DFT results

- La3MnGaS7 [P63], (11-20) surface, ending in La over LaS2, from the bulk band edges: HSE06 ionization energy 4.6 eV
- Cu13Ge3MoS16 [P-43n, no. 218], (110) face, terminated by a half-occupied layer of Cu3GeS4, with Cu3GeS4 and Cu4MoS4 beneath: r2SCAN surface energy 0.7 J/m2
- Ti3SnO8 [Immm, no. 71], oxygen vacancy, Wyckoff position 4i (0, 0, 0.31), at the chemical potential limit that most favours the defect: r²SCAN with HSE06 band edges (remark: further charges may be stable; By its imaginary polar vibration the perfect crystal would distort at 0 K, and these numbers are for the undistorted form) formation energy with Fermi level at valence band top (charge +2) -3.93 eV, formation energy with Fermi level at valence band top (charge +1) -0.86 eV
- IrF5 [C2/c, no. 15], (510) face, F-terminated, with a half-occupied layer of F, a half-occupied layer of F, F, 2 Ir and 4 F beneath: r²SCAN+rVV10 tensile surface stress averaged over directions 0.0 N/m
- CdAlAsSe [R3m, no. 160], silicon substituting for aluminum: r²SCAN+rVV10 with HSE06 band edges transition level above valence band (+1/0) 1.99 eV, transition level below conduction band (+1/0) 0.02 eV
- YbPdGa [Pnma, no. 62], (100) face, terminated by a half-occupied layer of Yb, with Yb beneath: r2SCAN work function 2.7 eV
- La3Rh4Ge4 [Immm, no. 71], neutral rhodium vacancy, 4j site at (0.5, 0, 0.1), Rh-rich conditions: r2SCAN defect formation energy 1.4 eV
- VTeO4 [P21/c, no. 14]: HSE06 calculated layer band gap 3.48 eV
- NaBeAs [P63/mmc, no. 194], (10-10) face, terminated by a half-occupied layer of Na, with BeAs beneath, from the bulk band edges: r2SCAN ionization energy 2.7 eV
- Ba4Y2Cu6O13 [Pmmm, no. 47], (001) face, terminated by 2 Cu, with 4 O beneath and, on the other side, terminated by 2 Ba, with O beneath: r2SCAN mean surface energy 0.92 J/m², mean tensile surface stress averaged over directions 1.7 N/m
- Sr0.65Ca0.35WO4 [I41/a], random alloy: HSE06 calculated band gap with spin-orbit coupling 5.88 eV, calculated gap bowing 0.09 eV
- BaCa(CO3)2 [P21/m], Li on Ca's site: r²SCAN with HSE06 band edges (remark: further charges may be stable) unpaired electrons (charge 0) 1, unpaired electrons (charge -1) 0.00
- CaSn2F6 [P-1], La on Ca's site: r²SCAN+rVV10 with HSE06 band edges zero phonon line (hole capture at charge 0) 3.26 eV, relaxation energy (hole capture at charge 0) 1.26 eV, mean phonon energy (hole capture at charge 0) 33 meV, lower bound on the Huang Rhys factor (hole capture at charge 0) 37.8, classical barrier to nonradiative capture (hole capture at charge 0) 0.80 eV, emission peak if radiative (hole capture at charge 0) 2.00 eV
- EuGe2 [Cmmm], (111) surface, ending in Ge over Eu: r2SCAN tensile surface stress averaged over directions 1.6 N/m
- InBr3 [R-3], Sn on In's site: HSE06 transition level above valence band (+1/0) 2.23 eV, transition level below conduction band (+1/0) 1.58 eV, transition level above valence band (0/-1) 2.44 eV, transition level below conduction band (0/-1) 1.36 eV
- Sr2InTaO6 [P21/c], (001) surface, ending in 2 O over InTa, from the bulk band edges: r2SCAN electron affinity 1.5 eV
- Bi2(SeO3)3 [P21/c], Sn on Bi's site, site 4e at 0.33 0.13 0.69: r²SCAN with HSE06 band edges emission width at 300 K (electron capture at charge 0) 0.72 eV
- ScAu3 [Pmmn, no. 59], (010) face, ScAu-terminated, with 2 Au beneath and, on the other side, terminated by 2 Au, with ScAu beneath: r2SCAN mean surface energy 1.27 J/m², mean tensile surface stress averaged over directions 1.1 N/m
- skutterudite Rh2Ge3Se3, nitrogen substituting for selenium, 18f site at (0.05, 0.6, 0.6): r²SCAN with HSE06 band edges transition level above valence band (0/-1) 0.01 eV, transition level below conduction band (0/-1) 0.96 eV
- 3C-SiC, Na_i diffusion, q=+1: r2SCAN (remark: this method missed its lab check) migration barrier (in all three dimensions) 1.96 eV
- NpAsS [P21/m, no. 11], (001) face, S-terminated, with Np beneath: r2SCAN surface energy 0.6 J/m2
- Li3BN2 [P21/c], Co on Li's site, site 4e at 0.24 0.21 0.31: r²SCAN with HSE06 band edges zero phonon line (hole capture at charge 0) 2.57 eV, relaxation energy (hole capture at charge 0) 1.15 eV, mean phonon energy (hole capture at charge 0) 68 meV, lower bound on the Huang Rhys factor (hole capture at charge 0) 16.8, classical barrier to nonradiative capture (hole capture at charge 0) 0.44 eV, emission peak if radiative (hole capture at charge 0) 1.42 eV
- Bi3TaO7 [P-1], interstitial H, in the growth that favours it most: r²SCAN with HSE06 band edges (remark: further charges may be stable) formation energy with Fermi level in mid gap 0.50 eV
- CaAgSb [P63mc], (10-10) surface, ending in half a plane of Ca over AgSb: r²SCAN+rVV10 outer atoms move out from slab middle (Ca) -0.45 Å
- Zr2ON2 [P1], C on O's site, site 1a at 0.29 0.3 0.82: HSE06 (remark: further charges may be stable) transition level above valence band (+4/+3) 0.97 eV, transition level below conduction band (+4/+3) 1.68 eV, transition level above valence band (+3/+2) 1.31 eV, transition level below conduction band (+3/+2) 1.34 eV, transition level above valence band (+2/-2) 1.50 eV, transition level below conduction band (+2/-2) 1.15 eV
- Ba2HfO4 [I4/mmm, no. 139], samarium substituting for barium: r²SCAN with HSE06 band edges (remark: further charges may be stable) unpaired electrons outside 4f shells (charge +1) 0.00, unpaired electrons outside 4f shells (charge 0) 1
- W2SeS3 [P-6m2, no. 187], sulfur vacancy, Wyckoff site 2g, x = 0, y = 0, z = 0.31, growth conditions minimizing the defect's E_form: r²SCAN+rVV10 with HSE06 band edges formation energy with Fermi level at valence band top (charge 0) 2.12 eV, formation energy with Fermi level at valence band top (charge -1) 3.19 eV, formation energy with Fermi level at valence band top (charge -2) 4.44 eV
- Sr4Zr3TiO12 [P-1, no. 2], zirconium vacancy, at (0, 0, 0.5) on the 1b Wyckoff position: r²SCAN with HSE06 band edges (remark: further charges may be stable) transition level above valence band (0/-4) 1.36 eV, transition level below conduction band (0/-4) 2.88 eV
- monoclinic InSe, indium vacancy: r²SCAN+rVV10 with HSE06 band edges (remark: further charges may be stable) transition level above valence band (-1/-2) 0.62 eV, transition level below conduction band (-1/-2) 0.95 eV, transition level above valence band (-2/-3) 0.99 eV, transition level below conduction band (-2/-3) 0.59 eV
- SrMgPdSn2 [P4/nmm], (101) surface, ending in Sr over MgSn: r2SCAN work function 3.1 eV
- orthorhombic RuB2, (010) face, Ru-terminated, with B beneath and, on the other side, B-terminated, with B beneath: r2SCAN mean surface energy 3.40 J/m², mean tensile surface stress averaged over directions 1.3 N/m
- Zn5Te4S [Imm2, no. 44], (152) face, Zn-terminated, with Zn3Te4S beneath, from the bulk band edges: HSE06 ionization energy 5.5 eV